Computed values

| compound | symmetry | system | functional | result |
|---|---|---|---|---|
| W-Mo compound WMo3 | P4/mmm | - | LAK | average DOS within approximately ±0.2 eV of the Fermi level 0.477 states/eV per atom |
| Fe-Rh-Co compound Fe2RhCo | Cmmm | - | LDA | average DOS within approximately ±0.2 eV of the Fermi level 1.141 states/eV per atom; spin polarization near EF -56.44 %; largest local magnetic moment (spin contribution) 2.813 μB |
| In4GaPAs4 | I4mm | -4.5% [100] uniaxial strain, lateral dimensions fixed | GGA-PBE | average DOS within approximately ±0.2 eV of the Fermi level 0.511 states/eV per atom; strain energy 17.00 meV/atom; uniaxial stress σ (positive in tension) -5.416 GPa |
| Na2MnCoAs2 | P-4m2 | +1.6% biaxial strain in the (110) plane | r²SCAN | average DOS within approximately ±0.2 eV of the Fermi level 0.518 states/eV per atom; spin polarization near EF 5.69 %; largest local magnetic moment (spin contribution) 3.385 μB |